Simulation summary

| Compound | Case | Theory | Remark | Jump distance [Å] | Δr_max of the glass atoms (initial to final state of the jump) [Å] | ETS − E(shallower site) for that single hop at coarser settings [eV] | Activation energy for that single hop out of the deeper well (coarser computational settings) [eV] |
|---|---|---|---|---|---|---|---|
| a-Zr2Al2O7 | one Ar atom, at one cell's bottleneck, in a ring of 4 Al, 1 Zr and 5 O atoms, centred 2.17 Å from the nearest atom of the undisturbed glass, closest contact Ar to O 2.39 Å | r2SCAN+rVV10 | a learned potential made the glass; bonds of the glass change; a lower path may be missing | 1.4 | 2.4 | 1.40 | 1.86 |
| borosilicate glass (Si30B8O72 model, Si:B = 15:4) | one CO2 molecule, at one cell's bottleneck, in a ring of 7 Si, 3 B and 10 O atoms, centred 2.44 Å from the nearest atom of the undisturbed glass, closest contact C to O 2.69 Å | r2SCAN+rVV10 | the glass is a bond-switching model | 3.2 | 0.3 | 0.16 | 0.50 |
| a-SiOₓ (x = 1.75, Si40O70 model) | one N2 molecule, at one cell's bottleneck, in a ring of 7 Si and 6 O atoms, centred 2.13 Å from the nearest atom of the undisturbed glass, closest contact N to O 2.56 Å | r2SCAN+rVV10 | the glass is a bond-switching model | 6.2 | 0.1 | 1.37 | 1.52 |
| silicon-rich hydrogenated amorphous silicon nitride (SiN:H) with 13% H (modelled as Si52N56H16) | one N2 molecule, at one cell's bottleneck, in a ring of 8 Si and 6 N atoms, centred 1.22 Å from the nearest atom of the undisturbed glass, closest contact N to H 2.03 Å | r2SCAN+rVV10 | the glass is a bond-switching model; for the intact gas, which may also react with the glass | 3.4 | 2.2 | 0.14 | 1.41 |
| a-LaAlO3 | one Ar atom, at one cell's bottleneck, in a ring of 3 Al, 2 La and 5 O atoms, centred 1.95 Å from the nearest atom of the undisturbed glass, closest contact Ar to O 2.56 Å | r2SCAN+rVV10 | a learned potential made the glass; bonds of the glass change | 3.1 | 0.7 | 0.60 | 0.86 |
| amorphous ZrSiO4 | one triplet O2 molecule, at one cell's bottleneck, in a ring of 2 Zr, 3 Si and 5 O atoms, centred 1.89 Å from the nearest atom of the undisturbed glass, closest contact O to O 2.21 Å | r2SCAN+rVV10 | a learned potential made the glass; the search can miss sites where the gas takes an electron or reacts | 2.5 | 0.8 | 0.09 | 0.65 |
| a-SiOₓ (x = 1.5, Si44O66 model) | one He atom, at one cell's bottleneck, in a ring of 8 Si and 7 O atoms, centred 1.93 Å from the nearest atom of the undisturbed glass, closest contact He to O 2.25 Å | r2SCAN+rVV10 | the glass is a bond-switching model | 3.1 | 0.2 | 0.33 | 0.34 |
| a-Sc2O3 | one Ar atom, at one cell's bottleneck, in a ring of 4 Sc and 4 O atoms, centred 1.15 Å from the nearest atom of the undisturbed glass, closest contact Ar to O 2.44 Å | r2SCAN+rVV10 | a learned potential made the glass; bonds of the glass change; a lower path may be missing | 3.3 | 0.5 | 0.53 | 1.18 |